At the r²SCAN level, the (3-2-12) surface of Zr6AlO (space group R-3) shows a ΔE_ads of undissociated H2 at the r²SCAN level of -0.46 eV. At the r²SCAN level, a (0 1 0) slab of monoclinic Cu2CdSnTe3S (space group Cm, monoclinic) shows a ΔE_ads of undissociated H2 at the r²SCAN level of -0.07 eV. At the r²SCAN level, a (01-15) slab of epsilon-Hf3N2 shows a ΔE_ads of undissociated H2 at the r²SCAN level of -0.19 eV. At the r²SCAN level, the (100) surface of ZrS2 (space group Fd-3m) shows a ΔE_ads of undissociated H2 at the r²SCAN level of -0.18 eV. According to r²SCAN, a (10-11) slab of rhombohedral Fe8Ga (space group R-3, rhombohedral) has a ΔE_ads of undissociated H2 at the r²SCAN level of -0.26 eV. At the r²SCAN level, a (1 1 1) slab of orthorhombic Gd2BeSi3 (space group Fmmm, orthorhombic) shows a ΔE_ads of undissociated H2 at the r²SCAN level of -0.19 eV. At the r²SCAN level, a (0 0 1) slab of tetragonal Lu4HfN5 (space group I4/mmm, tetragonal) shows a ΔE_ads of undissociated H2 at the r²SCAN level of -0.09 eV. At the r²SCAN level, a (1 1 0) slab of tetragonal LiCuIn4 (space group I4/mcm, tetragonal) shows a ΔE_ads of undissociated H2 at the r²SCAN level of -0.07 eV. According to r²SCAN, the (010) surface of Y4Al2O9 (space group P21/c) has a ΔE_ads of undissociated H2 at the r²SCAN level of -0.18 eV. At the r²SCAN level, a (10-10) slab of hexagonal InTi4N3 (space group P63/mmc, hexagonal) shows a ΔE_ads of undissociated H2 at the r²SCAN level of -0.25 eV. According to r²SCAN, the (105) surface of LaPtSn2 (space group Immm) has a ΔE_ads of undissociated H2 at the r²SCAN level of -0.17 eV. At the r²SCAN level, a (0 0 1) slab of monoclinic Zr3AsTe3 (space group P21/m, monoclinic) shows a ΔE_ads of undissociated H2 at the r²SCAN level of -0.29 eV. According to r²SCAN, a (01-12) slab of trigonal HfTi2N3 (space group P-3m1, trigonal) has a ΔE_ads of undissociated H2 at the r²SCAN level of -0.12 eV. At the r²SCAN level, a (1 0 0) slab of cubic ZrRu3C (space group Pm-3m, cubic) shows a ΔE_ads of undissociated H2 at the r²SCAN level of -0.24 eV. At the r²SCAN level, a (0 1 0) slab of monoclinic Cu2ZnSiSe3S (space group Cm, monoclinic) shows a ΔE_ads of undissociated H2 at the r²SCAN level of -0.08 eV. According to r²SCAN, a (10-14) slab of hexagonal LaNi3Ge2 (space group P63/mmc, hexagonal) has a ΔE_ads of undissociated H2 at the r²SCAN level of -0.38 eV. According to r²SCAN, a (0 1 0) slab of CrB-type SrSi has a ΔE_ads of undissociated H2 at the r²SCAN level of -0.07 eV. According to r²SCAN, a (01-12) slab of rhombohedral LaYO2 (space group R-3m, rhombohedral) has a ΔE_ads of undissociated H2 at the r²SCAN level of -0.08 eV. At the r²SCAN level, the (0001) surface of BaCu4As2 (space group R-3m) shows a ΔE_ads of undissociated H2 at the r²SCAN level of -0.07 eV. At the r²SCAN level, a (1 0 1) slab of monoclinic Ag2Al2TeS3 (space group C2, monoclinic) shows a ΔE_ads of undissociated H2 at the r²SCAN level of -0.08 eV. At the r²SCAN level, the (211) surface of Gd4As3 (space group I-43d) shows a ΔE_ads of undissociated H2 at the r²SCAN level of -0.18 eV. At the r²SCAN level, the (01-12) surface of dolomite-type SrSn(BO3)2 (space group R-3) shows a ΔE_ads of undissociated H2 at the r²SCAN level of -0.13 eV. At the r²SCAN level, a (20-21) slab of trigonal Ti6Ga2O (space group P-3m1, trigonal) shows a ΔE_ads of undissociated H2 at the r²SCAN level of -0.52 eV. At the r²SCAN level, a (1 1 1) slab of cubic LaIn3 (space group Pm-3m, cubic) shows a ΔE_ads of undissociated H2 at the r²SCAN level of -0.17 eV.